| Crystal | Space group | Functional | Plasma frequency [eV] | rms band velocity at the Fermi level [×10⁵ m/s] | Product of electrical resistivity ρ and carrier mean free path λ [×10⁻¹⁶ Ω m²] | Minimum plasma energy ħω_p [eV] | Largest principal value of ω<sub>p</sub> [eV] | Best-axis ρλ [×10⁻¹⁶ Ω m²] |
|---|---|---|---|---|---|---|---|---|
| scandium ruthenium aluminum germanide Sc<sub>2</sub>RuAl<sub>4</sub>Ge<sub>2</sub> | I4/mmm | r²SCAN | 3.56 | 4.60 | 18.6 | 3.17 | 3.74 | 17.0 |
| Ba2PdGa3 | Pmm2 | r²SCAN | 2.94 | 5.64 | 36.3 | 0.71 | 3.78 | 20.6 |
| La-Pd-Au compound La<sub>5</sub>PdAu<sub>2</sub> | Pbam | r²SCAN | 2.35 | 2.47 | 24.0 | 2.04 | 2.65 | 19.1 |
| Rb-In compound RbIn<sub>4</sub> | I4/mmm | r²SCAN | 4.47 | 9.07 | 23.3 | 2.64 | 5.14 | 18.0 |
| Ba-Pd-Ga compound BaPdGa<sub>3</sub> | Cmcm | r²SCAN | 3.94 | 6.10 | 20.9 | 3.40 | 4.21 | 17.7 |
| Y6Sc2Ag | P42/mnm | r²SCAN | 1.51 | 1.54 | 35.5 | 1.25 | 1.93 | 23.3 |
| strontium actinium manganese oxide Sr<sub>3</sub>AcMn<sub>2</sub>O<sub>8</sub> | Amm2 | r²SCAN+U | 2.42 | 8.29 | 72.0 | 0.16 | 3.00 | 47.0 |
| La-Co-Rh-Pt compound La<sub>6</sub>CoRh<sub>2</sub>Pt | R3 | r²SCAN | 2.34 | 2.87 | 27.7 | 2.29 | 2.44 | 27.0 |
| Sr-Rh-Zn compound Sr<sub>4</sub>Rh<sub>3</sub>Zn | Pmm2 | r²SCAN | 2.40 | 3.57 | 32.2 | 1.27 | 3.25 | 18.9 |
| ordered Ba<sub>1.5</sub>Sr<sub>0.5</sub>Zn | P4/mmm | r²SCAN | 2.61 | 3.81 | 29.1 | 1.97 | 2.88 | 24.0 |
| Ba-Pd-Ag compound Ba<sub>6</sub>Pd<sub>3</sub>Ag | P2<sub>1</sub>/m | r²SCAN | 1.48 | 2.18 | 53.9 | 1.17 | 1.74 | 42.3 |
| palladium gallium antimonide Pd<sub>6</sub>GaSb | P4/mmm | r²SCAN | 2.08 | 3.08 | 41.7 | 2.01 | 2.12 | 40.5 |